{"formula": "dried amorphous SiO2, with strained, exposed Si and 1.4 free OH per nm²", "case": "C atom (in CO; bonded to O, and to O and Si of the surface) of reacted CO (inserted into a surface Si-O bond), coverage 0.69 per nm²", "xc": "PBEsol ΔSCF on r2SCAN+rVV10 geometries", "remark": "not checked against measurements; one small patch, and a learned potential made the glass; the surface is metastable, as it has a lower form; other products may be lower; less sure, as electrons probably drifted into a level that the hole pulls down", "core-level C 1s binding-energy shift (relative to C bonded to O in gaseous CO) [eV]": -2.05}